First-principles data

NbW₄ (Fmmm); PBE; computed band-gap energy 0.00 eV